Within HSEsol, orthorhombic ZnSnN2 (space group Pna21) is found to have a ΔEf of -0.07 eV atom⁻¹.

GdCo2 (space group Fd-3m) was studied in DFT-r2SCAN, where its net magnetization equals 1.70 μB per atom. When it is measured, the saturation moment per atom is 1.6 μB (MgCu2 type).

Within RPBE, an ErAu₂(110) slab (space group I4/mmm, #139) is found to have a ΔE_O (RPBE) of 0.51 eV, a CO adsorption energy (RPBE) of -0.47 eV and a ΔE(*O) − ΔE(*CO) (GGA-RPBE) of 0.98 eV.

The (101) surface plane of scandium monoxide (ScO) (space group Pmmn, #59) was studied in DFT-r2SCAN, where its surface energy equals 0.94 J/m2.

Within DFT-r2SCAN, interstitial B in SrNbO3 (space group Pnma) (remark: with one O atom pushed out of its site) is found to have an Eb of one added B atom of -3.10 eV and a partial atomic volume of a single added B atom of 10.2 Å3.

Within r2SCAN+rVV10, Cu2CdSnTe2Se2 (space group Fmm2) is found to have a modulus of rigidity (G) of 21 GPa and an elastic modulus (E) of 55 GPa.

Within PBE0, CaZnSiO₄·H₂O (space group Cc, #9) is found to have a calculated direct gap Eg^dir of 6.30 eV, a ρ of 3.32 g/cm3 and an energy relative to competing phases of 1 meV/atom. When it is measured, the density is 3.33 g/cm³ (clinohedrite).

Within DFT-r2SCAN, Re₃Co (space group P6₃/mmc, #194) is found to have a net magnetization of 0.17 μB per atom.